DFT results

Task: estimate the HSE06//r²SCAN+rVV10 result for clean Si0.5Ge0.5(100)-p(2×2) with asymmetric dimers after uptake of 9.8 O/nm² (1.23 nm² cell) (remark: a rebuilt layer, which a real surface needn't reach; one random arrangement of the alloy; r2SCAN+rVV10 missed its lab check on level shifts).
Answer: HOMO level of the slab's upper half relative to vacuum -4.83 eV and lowest unoccupied eigenvalue of the upper half of the slab, aligned to the vacuum level -3.53 eV

Q: What does DFT (r2SCAN) give for a Ga atom (neighbours O at 1.84, 1.84, 1.89, 2.00 and 2.11 Å; nearest metal Ga at 2.96 Å) in amorphous Ga2O3 (defect-free, quenched sample 7) (remark: not checked against measurements; a learned potential made the glass)?
A: The initial-state gallium 1s core-electron binding energy minus its mean value in the film without defects is 0.03 eV.

Task: estimate the B2GP-PLYP-D3(BJ)//ωB97X-D3(BJ) result for the gas-phase dissociative electron attachment e⁻ + Sc(OH)(OiPr)2 → Sc(OiPr)2 + OH⁻ (remark: not checked against measurements).
Answer: thermochemical reaction threshold ΔE(0 K) 3.68 eV

Q: What does PBEsol on HSE06 geometries give for Co on Hf's site in HfZrO4 (Pc) (polar orthorhombic phase, Hf and Zr in alternate (001) planes, charge +1, spin 1, about C1 symmetry, nucleus: Co with 6 O at 1.85 to 1.95 Å, part of the defect and with the most spin) (remark: a lower, rearranged state exists; the ground state is unsure; another electronic state than HSE06's)?
A: The Voronoi atomic spin population ρ is 1.002 electrons.

Q: What does HSE06 ΔSCF on r²SCAN geometries give for an O atom (neighbours In at 2.14 Å (which has 6 O), In at 2.20 Å (6 O), In at 2.20 Å (5 O), In at 2.24 Å (6 O)) in amorphous multicomponent oxide with In, Ga and Zn cations in a mole ratio of 3:1:1 (defect-free, quenched sample 6) (remark: not checked against measurements; a learned potential made the glass)?
A: The O 1s core-level binding energy shift relative to the O average in the defect-free film is 0.28 eV.

Q: What does HISS give for a nearest-neighbor N_O–Vac_Zn pair in ZnO (zinc oxide) (net spin 2 μB at charge +1 and 1 μB at charge 0, in a metastable form at charge +1) (remark: one charge is never the lowest (negative U); this method missed its lab check)?
A: The ε(+/0) − E_v is 2.42 eV and the E_c − ε(+/0) is 1.04 eV.

Task: estimate the r²SCAN molecular dynamics result for one impact of a neutral 25 eV Kr atom on H-terminated Si(100)-(2×1) (one H per dimer atom) (incident along the normal, aimed at a point 0.1 Å from the highest Si atom, on a line that passes 0.58 Å from H 1.4 Å above the top and 0.10 Å from Si at the top, slab at 0 K, depths below the host's highest atom, negative above it) (remark: one trajectory, not a mean).
Answer: E_k(slab) after 1.3 fs 0.00 eV, E_k(slab) after 9.8 fs 0.00 eV, E_k(slab) after 18.5 fs 0.12 eV, E_k(slab) after 26.9 fs 1.07 eV, E_k(slab) after 36.6 fs 0.91 eV and E_k(slab) after 46.7 fs 5.24 eV

Task: estimate the PBEsol with a finer k-mesh on r²SCAN+rVV10 geometries result for a VN(001)/P4mm-PbTiO3(001)/VN(001) capacitor under short-circuit boundary conditions (16 cation planes thick, ending in TiO2 below and PbO above, rock-salt VN strained to fit the film, abrupt single-domain model, polarized toward the top interface) (remark: the same calculation in HSE06 missed its lab check; the electrode is strained by up to 5.3%; sensitive to spin; carriers spilled into the film in r2SCAN+rVV10, so barriers and fields reflect a pinned band edge, not the interface; electrons in the film probably pin an interface's barrier).
Answer: n-type SBH (polarization away from the interface) 0.10 eV, E_C − E_F at the interface that the polarisation points towards -0.07 eV, hole SBH at the interface on the tail side of the polarization vector 1.59 eV and p-type SBH (polarization into the interface) 1.76 eV

Task: estimate the LC-ωPBE-D3(BJ)/SMD//B3LYP-D4 with no outer waters and a literature proton hydration energy result for the reaction of [Hg(C2H5NO2)(OH)]⁺ with H2O in water to give [Hg(C2H4NO2)(OH)(H2O)] and H⁺ (ligand, in any protonation state: glycinate) (remark: the same calculation in ωB97M-V/SMD missed its lab check; the method's mean absolute error on like measurements is 4.1 log units).
Answer: pKa (25 °C) 4.0

Q: What does DFT (r2SCAN) give for a Zn atom (bonded to 4 O; 3.08 Å from the defect) at an O vacancy holding two H (charge 0; as two H on metals; the missing O was bonded to 1 In and 3 Zn; nearest metals Zn at 1.8 Å, In at 1.8 Å, Zn at 2.2 Å, Zn at 2.7 Å and In at 3.2 Å) in non-crystalline In-Zn oxide of metal composition In:Zn = 1:2 (remark: such values missed their lab check; a learned potential made the glass)?
A: The C_Q(⁶⁷Zn) is 11.6 MHz and the asymmetry parameter η of the electric field gradient tensor is 0.80.

Q: What does hybrid DFT (HSE06) give for a nearest-neighbor C_O–Sc_Zr pair in monoclinic ZrO2 (charge +1, spin 1, on the O site with 3 Zr at a mean 2.09 Å, about C1 symmetry, nucleus: Sc with 6 O at 2.03 to 2.22 Å and 1 C at 2.37 Å, part of the defect, 2.37 Å from the atom with the most spin) (remark: not checked against measurements; the sign means little, as η is near 1)?
A: The ⁴⁵Sc quadrupolar coupling constant C_Q is 15.2 MHz and the η_Q is 0.97.

Q: What does harmonic transition-state theory on optB88-vdW//rev-vdW-DF2 give for the reaction TiCpCl3* → TiCpCl2* + Cl* on Al-terminated Al3Ti(110) precovered with 7.1 CH3 per nm² (1.4 nm² cell) (remark: the same calculation in rev-vdW-DF2 missed its lab check on clean surfaces' barriers; an adsorbed state may be short-lived; the layer has a lower arrangement that the search missed; the saddle has no imaginary mode on a rigid slab; the program warned about an electronic state; the search may have missed a lower arrangement of the layer; the layer is metastable; may be too fast, as any rise to the separated fragments isn't counted)?
A: The log10 k_fwd (s⁻¹) at 200 °C is 2.4, the log10 k_fwd (s⁻¹) at 300 °C is 4.2 and the log10 k_fwd (s⁻¹) at 400 °C is 5.5.